Task: estimate the r²SCAN result for an unsupported nanowire of diameter 0.8 nm with its axis along [110], made of ScAl$_{2}$ (Fd$\bar{3}$m) (periodic Al$_{10}$Sc$_{5}$ cell of 15 atoms, current parallel to the wire at 300 K, weighted by atomic-sphere projections) (remark: magnetic here, unlike the bulk, perhaps spuriously; very sensitive to the Fermi level).
Answer: ballistic conductance projected onto the under-coordinated atoms, normalised to the total 99.0 %

Task: estimate the r²SCAN result for an unsupported 3.15-nm-thick nanosheet with (100) faces, made of Al$_{2}$Pt (Fm$\bar{3}$m) (21 atomic layers, Al-terminated on both sides, T = 300 K, transport along [011], projected onto atomic spheres).
Answer: relative contribution of atomic layer 7 from the top (aluminum) to the ballistic conductance 2.9 %, relative contribution of atomic layer 8 from the top (platinum) to the ballistic conductance 7.4 %, relative contribution of atomic layer 9 from the top (aluminum) to the ballistic conductance 2.8 %, relative contribution of atomic layer 10 from the top (platinum) to the ballistic conductance 7.3 % and relative contribution of atomic layer 11 from the top (aluminum) to the ballistic conductance 2.9 %

Task: estimate the r²SCAN result for a free-standing 1.12 nm thick (110) film of W (Im-3m) (5 atomic layers, with 7 O atoms/nm² adsorbed in an ordered layer on the top face, 300 K, current along [1-1-1], by projection on atomic spheres).
Answer: fraction of the ballistic conductance carried by the adsorbed O atoms 1.6 %, fraction of the ballistic conductance carried by layer 1 from the top 22.6 %, fraction of the ballistic conductance carried by layer 2 from the top 13.7 %, fraction of the ballistic conductance carried by layer 3 from the top 14.7 %, fraction of the ballistic conductance carried by layer 4 from the top 13.9 % and fraction of the ballistic conductance carried by layer 5 from the top 33.6 %

Task: estimate the r²SCAN result for an unsupported 0.67-nm-thick nanosheet with (0001) faces, made of Re (P6$_{3}$/mmc) (decomposed using atomic-sphere projections, conduction along [11$\bar{2}$0] at 300 K, film of 3 atomic planes).
Answer: fraction of the ballistic conductance carried by layer 1 from the top 38.6 % and fraction of the ballistic conductance carried by layer 2 from the top 22.8 %

Task: estimate the r²SCAN result for a free-standing 2 nm diameter [111] nanowire of IrAl (Pm-3m) (122 atoms per repeat, as Al61Ir61, 300 K, current along the wire, by projection on atomic spheres).
Answer: ballistic conductance projected onto the under-coordinated atoms, normalised to the total 60.0 %

Q: What does r²SCAN give for a free-standing 1.02 nm diameter [100] nanowire of HfN (Fm-3m) (32 atoms per repeat, as Hf16N16, 300 K, current along the wire, by projection on atomic spheres)?
A: The ballistic conductance projected onto the under-coordinated atoms, normalised to the total is 71.0 %.

Task: estimate the r²SCAN result for a free-standing 1.24 nm thick (111) film of NiSi2 (Fm-3m) (12 atomic layers, both faces Si-terminated and cut 0.78 Å above the next Ni layer, with 8 N atoms/nm² adsorbed in an ordered layer on the top face, 300 K, current along [10-1], by projection on atomic spheres) (remark: the adsorbed layer is unstable against desorbing as molecules).
Answer: relative contribution of atomic layer 6 from the top (silicon) to the ballistic conductance 3.3 %, relative contribution of atomic layer 7 from the top (silicon) to the ballistic conductance 2.9 %, relative contribution of atomic layer 8 from the top (nickel) to the ballistic conductance 10.3 %, relative contribution of atomic layer 9 from the top (silicon) to the ballistic conductance 3.2 %, relative contribution of atomic layer 10 from the top (silicon) to the ballistic conductance 2.8 % and relative contribution of atomic layer 11 from the top (nickel) to the ballistic conductance 19.1 %